According to r²SCAN+rVV10 on rev-vdW-DF2 geometries, an ordered monolayer of the alcohol C10H5F17O (R-OH → RO* + H*, R = 1H,1H,2H,2H-perfluorodecyl, H* on a surface anion) on bare monoclinic ZrO2(001) (remark: not checked against measurements; the surface may rebuild to a lower form; a small difference, which magnifies errors) has a reaction energy per added molecule (on going from 2.48 to 3.73 per nm², negative if favourable) of -2.5 eV.
At the r²SCAN+rVV10 on rev-vdW-DF2 geometries level, an ordered monolayer of the thiol C12H10S (R-SH → RS* + H*, R = biphenyl-4-yl, H* on a surface anion) on bare rutile TiO2(110) (remark: not checked against measurements; sensitive to the slab's thickness; a small difference, which magnifies errors) shows a reaction energy per added molecule (on going from 2.61 to 3.49 per nm², negative if favourable) of -0.9 eV.
At the optB88-vdW on rev-vdW-DF2 geometries level, an ordered monolayer of the phosphonic acid C6H7O3P (R-PO(OH)2 → RPO3* + H2, R = phenyl) on bare RuAl(110) (remark: not checked against measurements; r2SCAN+rVV10's magnetism here may be an artefact; a small difference, which magnifies errors; at one density or more, the molecules pull a cation off the surface, and may etch it) shows a reaction energy per added molecule (on going from 3.19 to 3.99 per nm², negative if favourable) of 0.3 eV.
According to BEEF-vdW on rev-vdW-DF2 geometries, an ordered monolayer of the sulfonic acid C12H26O3S (R-SO3H → RSO3* + H*, R = dodecyl, H* on a surface anion) on pristine (110) surface of rutile SnO₂ (remark: not checked against measurements; sensitive to the slab's thickness; a small difference, which magnifies errors) has a reaction energy per added molecule (on going from 2.33 to 3.11 per nm², negative if favourable) of -2.1 eV.
At the rev-vdW-DF2 level, an ordered monolayer of the alcohol C18H38O (R-OH → RO* + ½ H2, R = octadecyl) on clean TiN(100) surface (remark: not checked against measurements; a small difference, which magnifies errors) shows a reaction energy per added molecule (on going from 3.20 to 3.74 per nm², negative if favourable) of -3.1 eV and a reaction energy per added molecule (on going from 3.74 to 4.48 per nm², negative if favourable) of -2.8 eV.
At the optB88-vdW on rev-vdW-DF2 geometries level, an ordered monolayer of the carboxylic acid C5H10O2 (R-COOH → RCOO* + H*, R = butyl, H* on a surface anion) on clean α-Al₂O₃(0001) surface (remark: not checked against measurements; a small difference, which magnifies errors) shows a reaction energy per added molecule (on going from 2.56 to 3.41 per nm², negative if favourable) of -2.7 eV and a reaction energy per added molecule (on going from 3.41 to 5.11 per nm², negative if favourable) of -2.4 eV.
At the BEEF-vdW on rev-vdW-DF2 geometries level, an ordered monolayer of the amine C10H6F17N (R-NH2 → RNH2*, R = 1H,1H,2H,2H-perfluorodecyl) on bare GaN(10-10) (remark: not checked against measurements; a small difference, which magnifies errors; at one density or more, protons moved, so the layer isn't quite the equation's product) shows a reaction energy per added molecule (on going from 2.03 to 2.43 per nm², negative if favourable) of -3.0 eV and a reaction energy per added molecule (on going from 2.43 to 3.04 per nm², negative if favourable) of -2.5 eV.
According to BEEF-vdW on rev-vdW-DF2 geometries, an ordered monolayer of the sulfonic acid C10H5F17O3S (R-SO3H → RSO3* + H*, R = 1H,1H,2H,2H-perfluorodecyl, H* on a surface anion) on bare AlN(10-10) (remark: not checked against measurements; a small difference, which magnifies errors) has a reaction energy per added molecule (on going from 2.16 to 2.59 per nm², negative if favourable) of -6.1 eV and a reaction energy per added molecule (on going from 2.59 to 3.24 per nm², negative if favourable) of -6.5 eV.